B2 MgTl in Pm-3m (r2SCAN structure) was studied in HSE06 + Boltzmann transport with a constant mean free path (remark: the same calculation in r2SCAN missed its lab check), where its ordinary RH at 295 K (low-field limit, negative if electron-like) equals -0.638 ×10⁻¹⁰ m³/C.
mitrofanovite Pt3Te4 in R-3m (r2SCAN structure) was studied in r2SCAN+SOC + Boltzmann transport with a constant relaxation time (remark: the same calculation in r2SCAN missed its lab check on Hall coefficients for a constant mean free path; without dispersion, so weakly bound layers or chains may lie too far apart; so anisotropic that a polycrystal's value can lie far from the mean), where its weak-field ordinary Hall coefficient at 295 K with the magnetic field along the a axis equals 4.75 ×10⁻¹⁰ m³/C, its low-field ordinary Hall coeff. (295 K, B ∥ c, n-type negative) equals 5.33 ×10⁻¹⁰ m³/C and its orientationally averaged weak-field ordinary Hall coefficient at 295 K equals 4.94 ×10⁻¹⁰ m³/C.
LiCa2Ge3 in Pnnm (r2SCAN structure, axes c < a < b) was studied in r2SCAN + Boltzmann transport with a constant relaxation time (remark: this method missed its lab check on Hall coefficients for a constant mean free path; so anisotropic that a polycrystal's value can lie far from the mean; numerically unsure, as it hardly conducts in one direction), where its weak-field ordinary Hall coefficient at 295 K with the magnetic field along the a axis equals 4.22 ×10⁻¹⁰ m³/C, its ordinary Hall coefficient R0 at 295 K in a weak field parallel to b (negative for electron-like carriers) equals 12.9 ×10⁻¹⁰ m³/C, its low-field ordinary Hall coeff. (295 K, B ∥ c, n-type negative) equals 12.8 ×10⁻¹⁰ m³/C and its orientationally averaged weak-field ordinary Hall coefficient at 295 K equals 9.97 ×10⁻¹⁰ m³/C.
Ba2Bi in I4/mmm (r2SCAN structure) was studied in r2SCAN + Boltzmann transport with a constant relaxation time (remark: this method missed its lab check on Hall coefficients for a constant mean free path; without dispersion, so weakly bound layers or chains may lie too far apart; the mean Hall coefficient's sign depends on the scattering that is assumed; so anisotropic that a polycrystal's value can lie far from the mean), where its weak-field ordinary Hall coefficient at 295 K with the magnetic field along the a axis equals 21.6 ×10⁻¹⁰ m³/C, its low-field ordinary Hall coeff. (295 K, B ∥ c, n-type negative) equals -4.67 ×10⁻¹⁰ m³/C and its orientationally averaged weak-field ordinary Hall coefficient at 295 K equals 12.9 ×10⁻¹⁰ m³/C.
B2 CaHg (r2SCAN structure) was studied in r2SCAN+SOC + Boltzmann transport with a constant mean free path (remark: the same calculation in r2SCAN missed its lab check; the mean Hall coefficient's sign depends on the scattering that is assumed), where its ordinary RH at 295 K (low-field limit, negative if electron-like) equals 0.109 ×10⁻¹⁰ m³/C.
NbNiSi in Pnma (r2SCAN structure, axes b < a < c) was studied in LAK + Boltzmann transport with a constant mean free path (remark: the same calculation in r2SCAN missed its lab check; a component's sign depends on the scattering that is assumed), where its weak-field ordinary Hall coefficient at 295 K with the magnetic field along the a axis equals 0.103 ×10⁻¹⁰ m³/C, its ordinary Hall coefficient R0 at 295 K in a weak field parallel to b (negative for electron-like carriers) equals -1.87 ×10⁻¹⁰ m³/C, its low-field ordinary Hall coeff. (295 K, B ∥ c, n-type negative) equals -3.74 ×10⁻¹⁰ m³/C and its orientationally averaged weak-field ordinary Hall coefficient at 295 K equals -1.83 ×10⁻¹⁰ m³/C.
Within r2SCAN + Boltzmann transport with a constant relaxation time, PdBe12 in I4/mmm (r2SCAN structure) (remark: this method missed its lab check on Hall coefficients for a constant mean free path; a component's sign depends on the scattering that is assumed) is found to have a weak-field ordinary Hall coefficient at 295 K with the magnetic field along the a axis of 7.15 ×10⁻¹⁰ m³/C, a low-field ordinary Hall coeff. (295 K, B ∥ c, n-type negative) of 2.63 ×10⁻¹⁰ m³/C and an orientationally averaged weak-field ordinary Hall coefficient at 295 K of 5.64 ×10⁻¹⁰ m³/C.
Within r2SCAN + Boltzmann transport with a constant relaxation time, SrPdAs in P63/mmc (r2SCAN structure) (remark: this method missed its lab check on Hall coefficients for a constant mean free path; so anisotropic that a polycrystal's value can lie far from the mean) is found to have a weak-field ordinary Hall coefficient at 295 K with the magnetic field along the a axis of 2.03 ×10⁻¹⁰ m³/C, a low-field ordinary Hall coeff. (295 K, B ∥ c, n-type negative) of 4.52 ×10⁻¹⁰ m³/C and an orientationally averaged weak-field ordinary Hall coefficient at 295 K of 2.86 ×10⁻¹⁰ m³/C.